At the harmonic transition-state theory on RPBE//rev-vdW-DF2 level, hydrogen transfer from cyclo[CH(SiH)CHCHCHCH]* to the mixed Mo–Si-terminated tetragonal MoSi2(110) surface, giving cyclo[CH(Si)CHCHCHCH]* + H* shows a log10 k_f(200 °C) in s⁻¹ of 9.3, a log10 k_f(300 °C) in s⁻¹ of 10.2, a log10 k_f(400 °C) in s⁻¹ of 10.8 and a log10 of the reverse rate constant in s⁻¹ at 300 °C, per site at unit coverages of 9.1.
According to harmonic transition-state theory on r2SCAN+rVV10//rev-vdW-DF2, the reaction Rh(MeCp)(chd)* + O* → Rh(cyclo[CH2CHCHCHCHCH])(MeCp)* + OH* on Rh(211) precovered with 7.9 O per nm² (1.78 nm² cell, chd: 1,3-cyclohexadiene) (remark: the same calculation in rev-vdW-DF2 missed its lab check on clean surfaces' barriers; the layer rearranges into a higher form than its reference, and a lower one may exist; an adsorbate's ring lies on the surface, and has nearly left its metal; the slab's lower magnetic state isn't used; may be too fast, as any rise to the separated fragments isn't counted) has a log10 of the forward rate constant in s⁻¹ at 200 °C, per site at unit coverages of 3.6, a log10 of the forward rate constant in s⁻¹ at 300 °C, per site at unit coverages of 5.1 and a log10 of the forward rate constant in s⁻¹ at 400 °C, per site at unit coverages of 6.2.
At the harmonic transition-state theory on optB88-vdW//rev-vdW-DF2 level, the reaction CH2CHCHC* → CHCHCHC* + H* on Al/Ru-terminated RuAl(110) (remark: the same calculation in rev-vdW-DF2 missed its lab check on barriers) shows a log10 k_f(200 °C) in s⁻¹ of 10.6, a log10 k_f(300 °C) in s⁻¹ of 11.1, a log10 k_f(400 °C) in s⁻¹ of 11.4 and a log10 of the reverse rate constant in s⁻¹ at 300 °C, per site at unit coverages of 7.1.
At the harmonic transition-state theory on RPBE//rev-vdW-DF2 level, the reaction CuI* → Cu* + I* on Al/Cu-terminated θ-CuAl2(101) shows a log10 k_f(200 °C) in s⁻¹ of 11.8, a log10 k_f(300 °C) in s⁻¹ of 11.9, a log10 k_f(400 °C) in s⁻¹ of 11.9, a log10 of the reverse rate constant in s⁻¹ at 300 °C, per site at unit coverages of 10.8 and a log₁₀ of the surface reaction probability per collision from the gas phase at 300 °C of 0.0.
According to harmonic transition-state theory on RPBE//rev-vdW-DF2, the reaction Al(N(CH3)2)(EtCp)* → Al(EtCp)* + N(CH3)2* on Al/Co-terminated CoAl(110) (remark: an adsorbate's ring lies on the surface, and has nearly left its metal) has a log10 k_f(200 °C) in s⁻¹ of 6.3, a log10 k_f(300 °C) in s⁻¹ of 7.5 and a log10 k_f(400 °C) in s⁻¹ of 8.4.
According to harmonic transition-state theory on RPBE//rev-vdW-DF2, the reaction Ni(Me-amd)* → Ni(CH3NC(CH3)NCH2)* + H* on Ni/Si-terminated NiSi(010) (axes b < a < c) (Me-amd: N,N'-dimethylacetamidinate) has a log10 k_f(200 °C) in s⁻¹ of -0.2, a log10 k_f(300 °C) in s⁻¹ of 2.0, a log10 k_f(400 °C) in s⁻¹ of 3.6 and a log10 of the reverse rate constant in s⁻¹ at 300 °C, per site at unit coverages of -4.1.
According to harmonic transition-state theory on optB88-vdW//rev-vdW-DF2, the elementary reaction SiH4* → SiH3* + H* on the Si-terminated (111) surface of C54-phase TiSi2 at a preadsorbed Cl coverage of 10.3 nm⁻² (supercell area of 1.36 nm²) (remark: the same calculation in rev-vdW-DF2 missed its lab check on clean surfaces' barriers; the surface itself rearranges; the layer rearranges into a lower form than its reference; the layer has a lower arrangement that the search missed; counts from the reactant's rearranged layer; the top may be too high, as its layer is in a higher form than the reactant's; may include a further rebuilding of the surface) has a log10 k_f(300 °C) in s⁻¹ of 0.4.
At the harmonic transition-state theory on RPBE//rev-vdW-DF2 level, the reaction Si2Cl6* → SiCl2SiCl3* + Cl* on Si-terminated Mo3Si(110) precovered with 3.0 PF3 per nm² (supercell area of 1.35 nm²) (remark: the layer rearranges into a higher form than its reference, and a lower one may exist; may be too fast, as any rise to the separated fragments isn't counted; the reactant is unbound in this method, so this means little) shows a log10 k_f(200 °C) in s⁻¹ of -6.7, a log10 k_f(300 °C) in s⁻¹ of -3.5 and a log10 k_f(400 °C) in s⁻¹ of -1.3.
According to harmonic transition-state theory on optB88-vdW//rev-vdW-DF2, the reaction HfH(cyclo[CCHCHCHCH])CpCl* → HfH(cyclo[CCHCHCHCH])(Cp)* + Cl* on Hf/N-terminated HfN(100) (remark: the same calculation in rev-vdW-DF2 missed its lab check on barriers) has a log10 k_f(200 °C) in s⁻¹ of 9.9, a log10 k_f(300 °C) in s⁻¹ of 10.4, a log10 k_f(400 °C) in s⁻¹ of 10.7 and a log10 of the reverse rate constant in s⁻¹ at 300 °C, per site at unit coverages of 11.6.
At the harmonic transition-state theory on RPBE//rev-vdW-DF2 level, SiF3I(a) → SiF2I(a) + F(a) on the Si-terminated (110) face of Mo5Si3 (remark: the saddle is mainly another motion than the bond's breaking; the reactant is unbound in this method, so this means little) shows a log10 k_f(200 °C) in s⁻¹ of 1.0, a log10 k_f(300 °C) in s⁻¹ of 3.0 and a log10 k_f(400 °C) in s⁻¹ of 4.3.
At the harmonic transition-state theory on r2SCAN+rVV10//rev-vdW-DF2 level, the reaction MoOF4* → MoF4* + O* on Mo(110) precovered with 3.6 C2H5 per nm² (1.12 nm² cell) (remark: the same calculation in rev-vdW-DF2 missed its lab check on clean surfaces' barriers; the layer rearranges into a higher form than its reference, and a lower one may exist; it may split as it lands; may be too fast, as any rise to the separated fragments isn't counted) shows a log10 k_f(200 °C) in s⁻¹ of 11.8, a log10 k_f(300 °C) in s⁻¹ of 12.0 and a log10 k_f(400 °C) in s⁻¹ of 12.1.
At the harmonic transition-state theory on RPBE//rev-vdW-DF2 level, CH3CH2OH(ads) → CH3CHOH(ads) + H(ads) on Me-amd-precovered (3.1 nm⁻²) Ru(0001) (1.59 nm² cell, Me-amd: N,N'-dimethylacetamidinate) (remark: the reactant is unbound in this method, so this means little) shows a log10 k_f(200 °C) in s⁻¹ of -4.1, a log10 k_f(300 °C) in s⁻¹ of -1.3 and a log10 k_f(400 °C) in s⁻¹ of 0.7.
According to harmonic transition-state theory on optB88-vdW//rev-vdW-DF2, Ni(PF3)4* → Ni(PF3)3* + PF3* on Al-terminated Ni2Al3(10-11) (remark: the same calculation in rev-vdW-DF2 missed its lab check on barriers; only an estimate, as no saddle converged) has a log10 k_f(200 °C) in s⁻¹ of 6.4, a log10 k_f(300 °C) in s⁻¹ of 7.5, a log10 k_f(400 °C) in s⁻¹ of 8.3 and a log₁₀ of the surface reaction probability per collision from the gas phase at 300 °C of -3.9.
According to harmonic transition-state theory on rev-vdW-DF2, chlorine transfer from SiClI2* to the Sc/Si-terminated ScSi(010) surface (c < a < b axis convention) to give SiI2* and Cl* (remark: this method missed its lab check on barriers; a reactant or product has no intact minimum; further bonds break past the saddle) has a log10 k_f(200 °C) in s⁻¹ of 7.3, a log10 k_f(300 °C) in s⁻¹ of 8.2 and a log10 k_f(400 °C) in s⁻¹ of 8.8.
According to harmonic transition-state theory on r2SCAN+rVV10//rev-vdW-DF2, the reaction Al(CH3)Cl* → AlCl* + CH3* on Al/Rh-terminated RhAl(110) precovered with 5.9 Al(CH3) per nm² (1.01 nm² cell) (remark: the same calculation in rev-vdW-DF2 missed its lab check on clean surfaces' barriers; the layer rearranges into a higher form than its reference, and a lower one may exist; a lower path, on which other bonds change too, may exist; only an estimate, as no saddle converged) has a log10 k_f(200 °C) in s⁻¹ of -27.0, a log10 k_f(300 °C) in s⁻¹ of -20.1, a log10 k_f(400 °C) in s⁻¹ of -15.2 and a log10 of the reverse rate constant in s⁻¹ at 300 °C, per site at unit coverages of -9.7.
At the harmonic transition-state theory on RPBE//rev-vdW-DF2 level, the reaction AlH(CH3)2* → Al(CH3)2* + H* on Al-terminated γ-TiAl(110) precovered with 8.8 Cl per nm² (supercell area of 1.37 nm²) (remark: the surface itself rearranges; the layer rearranges into a lower form than its reference; it may split as it lands; the layer has a lower arrangement that the search missed; counts from the reactant's rearranged layer; the top may be too high, as its layer is in a higher form than the reactant's; the search may have missed a lower arrangement of the layer; may include a further rebuilding of the surface; the layer is metastable) shows a log10 k_f(200 °C) in s⁻¹ of 6.8, a log10 k_f(300 °C) in s⁻¹ of 7.8 and a log10 k_f(400 °C) in s⁻¹ of 8.6.
At the harmonic transition-state theory on optB88-vdW//rev-vdW-DF2 level, Al(CH3)2F* → Al(CH3)2* + F* over the clean Al-terminated D023-ZrAl3(110) surface (remark: the same calculation in rev-vdW-DF2 missed its lab check on barriers) shows a log10 k_f(200 °C) in s⁻¹ of 8.2, a log10 k_f(300 °C) in s⁻¹ of 9.1, a log10 k_f(400 °C) in s⁻¹ of 9.8, a log10 of the reverse rate constant in s⁻¹ at 300 °C, per site at unit coverages of 11.1 and a log₁₀ of the surface reaction probability per collision from the gas phase at 300 °C of 0.0.
According to harmonic transition-state theory on RPBE//rev-vdW-DF2, (CH3)2NNH2(ads) → CH3N(CH2)NH2(ads) + H(ads) on Me-amd-precovered (2.5 nm⁻²) Ir(111) (1.61 nm² cell, Me-amd: N,N'-dimethylacetamidinate) (remark: may be too fast, as any rise to the separated fragments isn't counted; the reactant is unbound in this method, so this means little) has a log10 k_f(200 °C) in s⁻¹ of 3.5, a log10 k_f(300 °C) in s⁻¹ of 5.1 and a log10 k_f(400 °C) in s⁻¹ of 6.3.
At the harmonic transition-state theory on rev-vdW-DF2 level, IrH(PF3)4* → Ir(PF3)4* + H* on Al/Ir-terminated IrAl(110) (remark: this method missed its lab check on barriers; the barrier may be far too high, as the top wasn't joined to the reactant; no saddle, as the path falls straight to the products; further bonds break past the saddle) shows a log10 k_f(200 °C) in s⁻¹ of 5.9, a log10 k_f(300 °C) in s⁻¹ of 7.1, a log10 k_f(400 °C) in s⁻¹ of 8.0, a log10 of the reverse rate constant in s⁻¹ at 300 °C, per site at unit coverages of -2.9 and a log₁₀ of the surface reaction probability per collision from the gas phase at 300 °C of -6.0.
At the harmonic transition-state theory on rev-vdW-DF2 level, the F-transfer step from adsorbed AlHF to the Pt(111) surface, AlHF* → AlH* + F* (remark: this method missed its lab check on barriers; the saddle has no imaginary mode on a rigid slab) shows a log10 k_f(200 °C) in s⁻¹ of -4.6, a log10 k_f(300 °C) in s⁻¹ of -1.7, a log10 k_f(400 °C) in s⁻¹ of 0.3 and a log10 of the reverse rate constant in s⁻¹ at 300 °C, per site at unit coverages of 11.0.
According to harmonic transition-state theory on optB88-vdW//rev-vdW-DF2, the reaction Ni(cyclo[CCHCHCHCH])(NO)* → Ni(NO)* + cyclo[CCHCHCHCH]* on Al-terminated NiAl(100) (remark: the same calculation in rev-vdW-DF2 missed its lab check on barriers; an adsorbate's ring lies on the surface, and has nearly left its metal; a lower path, on which other bonds change too, may exist) has a log10 k_f(200 °C) in s⁻¹ of 4.6, a log10 k_f(300 °C) in s⁻¹ of 6.0 and a log10 k_f(400 °C) in s⁻¹ of 7.1.
At the harmonic transition-state theory on RPBE//rev-vdW-DF2 level, Al(CH3)2Cl* → Al(CH3)2* + Cl* on Al/Sc-terminated Al3Sc(111) with 3.0 (Cp) per nm² already adsorbed (supercell area of 2.03 nm²) (remark: the surface itself rearranges; the saddle has no imaginary mode on a rigid slab; may include a further rebuilding of the surface; may be too fast, as any rise to the separated fragments isn't counted; the reactant is unbound in this method, so this means little) shows a log10 k_f(200 °C) in s⁻¹ of 7.8, a log10 k_f(300 °C) in s⁻¹ of 8.6 and a log10 k_f(400 °C) in s⁻¹ of 9.1.
At the harmonic transition-state theory on RPBE//rev-vdW-DF2 level, Ru(CO)4* → Ru(CO)3* + CO* on Si-precovered (14.4 nm⁻²) Ru/Si-terminated CsCl-type RuSi(110) (supercell area of 0.97 nm²) (remark: an adsorbed state may be short-lived; may be too fast, as any rise to the separated fragments isn't counted) shows a log10 k_f(200 °C) in s⁻¹ of 5.6, a log10 k_f(300 °C) in s⁻¹ of 6.7 and a log10 k_f(400 °C) in s⁻¹ of 7.4.
At the harmonic transition-state theory on optB88-vdW//rev-vdW-DF2 level, cleavage of SiH3Cl* into SiH3* + Cl* on a CoSi2(111) slab terminated by Si and pre-covered by 0.7 iPr-dad per nm² (1.49 nm² cell, iPr-dad: 1,4-diisopropyl-1,4-diazabutadiene) (remark: the same calculation in rev-vdW-DF2 missed its lab check on clean surfaces' barriers) shows a log10 k_f(200 °C) in s⁻¹ of 2.2, a log10 k_f(300 °C) in s⁻¹ of 3.8, a log10 k_f(400 °C) in s⁻¹ of 5.0, a log10 of the reverse rate constant in s⁻¹ at 300 °C, per site at unit coverages of -1.8 and a log10 γ (reaction probability per gas-phase collision with the surface, no blocking by the layer, 300 °C) of -7.2.